Calculations on the W-Au compound WAu4 (space group I4/m, no. 87) (uniaxial [100] strain of +2%) with DFT-PBEsol (remark: doubtful: the average over energy may be far from the value at the Fermi level itself, and can even change the other way) yield a density of electronic states g(E) within roughly 0.2 eV on either side of the Fermi level of 0.972 states/eV per atom.
With N12, we obtain for the W-Ni compound WNi8 (space group I4/mmm, no. 139) (uniaxial [100] strain of -1.2%) a density of electronic states g(E) within roughly 0.2 eV on either side of the Fermi level of 1.112 states/eV per atom, a total energy per atom referenced to zero strain of 1.331 meV per atom and a uniaxial stress σ (positive in tension) of -3.264 GPa.
Calculations on EuCu2Si2 (space group I4/mmm) (at 4 GPa) with DFT-PBEsol yield a density of electronic states g(E) within roughly 0.2 eV on either side of the Fermi level of 1.292 states/eV per atom, a spin polarisation in the vicinity of the Fermi level of 76.21 % and a maximum local spin moment of 6.377 μB.
With PBEsol+SOC, we obtain for Cr2FeGaN (space group P4/mmm) (+2.4% biaxial strain in the (001) plane, other dimensions held) a density of electronic states g(E) within roughly 0.2 eV on either side of the Fermi level of 0.863 states/eV per atom, a maximum local spin moment of 1.493 μB and a largest magnitude of the atomic orbital moment μL of 0.066 μB.
With r²SCAN+rVV10, we obtain for Nb2AlC MAX phase (space group P6_3/mmc, no. 194) a density of electronic states g(E) within roughly 0.2 eV on either side of the Fermi level of 0.365 states/eV per atom.
With DFT (r2SCAN), we obtain for Zr3B2 (space group P4/mbm) a density of electronic states g(E) within roughly 0.2 eV on either side of the Fermi level of 1.002 states/eV per atom.
With hybrid DFT (HSE06), we obtain for Ta5C3As2 (space group R-3m, no. 166) (in the Ta5C3P2 lattice) a density of electronic states g(E) within roughly 0.2 eV on either side of the Fermi level of 0.264 states/eV per atom.
Calculations on molybdenum phosphide (MoP2) (space group Cmc2_1, no. 36) (uniaxial [100] strain of +1.5%) with DFT (r2SCAN) yield a density of electronic states g(E) within roughly 0.2 eV on either side of the Fermi level of 0.170 states/eV per atom, a total energy per atom referenced to zero strain of 2.750 meV per atom and a uniaxial stress σ (positive in tension) of 3.962 GPa.
With DFT-PBEsol, we obtain for Zr2SiGe3 (space group C2, no. 5) (in the Ti2SiGe3 lattice) a density of electronic states g(E) within roughly 0.2 eV on either side of the Fermi level of 0.293 states/eV per atom.
Calculations on NbRu2Ni3Al4 (space group P4mm) with DFT-PBEsol yield a density of electronic states g(E) within roughly 0.2 eV on either side of the Fermi level of 0.581 states/eV per atom.
With hybrid DFT (HSE06), we obtain for Ni3AgCu2Sb2 (space group R3m) a density of electronic states g(E) within roughly 0.2 eV on either side of the Fermi level of 0.365 states/eV per atom.
Calculations on Ti3S4Te2 (space group P-3m1, no. 164) with DFT (LDA) yield a density of electronic states g(E) within roughly 0.2 eV on either side of the Fermi level of 0.390 states/eV per atom.